| compound | symmetry | functional | result |
|---|---|---|---|
| LaTaN3 | P21/c | r2SCAN meta-GGA | theoretical band-gap energy 0.76 eV |
| sodalite-type Sr4Al6WO16 | I-43m, cubic | a fit to the RPA's screening (on r2SCAN's bands) | range-separation parameter 1.32 Å⁻¹ |